r2SCAN+rVV10 predicts that Tl₂InGaBr₆ in R-3 has a nearest neighbours (In–Br) of 2.68 Å, a nearest neighbours (Ga–Br) of 2.97 Å and a nearest neighbours (Tl–Br) of 3.33 Å.
r²SCAN predicts that ScZrRhIr in F-43m has a reflectance (450 nm) of 34 %, a reflectance (550 nm) of 40 %, a reflectance (633 nm) of 48 % and a reflectance (650 nm) of 51 %.
HSE gives C₄H₂₀FO₄P in I4₁/a a calculated least direct gap of 7.99 eV and a calculated band gap with spin-orbit coupling of 7.99 eV.
r²SCAN predicts that LaRu₂Sb₂ in P4/nmm has a colour CIELAB (L*) of 75, a colour CIELAB (a*) of 0.00, a colour CIELAB (b*) of 10 and a colour CIELAB (C*) of 10.
r²SCAN predicts that Sc₈MnGa₂ in Immm has a resistivity times mean free path along worst axis of 110 ×10⁻¹⁶ Ω m².
r²SCAN gives Zr₂IrSi₂ in P4/mbm an elastic constant (C11) of 345 GPa, an elastic constant (C12) of 122 GPa, an elastic constant (C13) of 128 GPa, an elastic constant (C33) of 254 GPa, an elastic constant (C44) of 121 GPa and an elastic constant (C66) of 136 GPa.
r2SCAN+rVV10 predicts that GaIBr in P1 has an electron density of states mass of 0.68 m_e, an effective density of conduction states at 300 K of 1.4e+19 per cm³, a distance to the next conduction band of 1.04 eV, a hole mass of 1.2 m_e, a hole density of states mass of 3.8 m_e and an effective density of valence states at 300 K of 1.9e+20 per cm³.
r²SCAN predicts that BaSnNb2O8 in C2/m has an elastic constant (C44) of 36.1 GPa, an elastic constant (C55) of 25.2 GPa, an elastic constant (C66) of 22.3 GPa, an elastic constant (C15) of -20.9 GPa, an elastic constant (C25) of -8.9 GPa and an elastic constant (C35) of -9.4 GPa.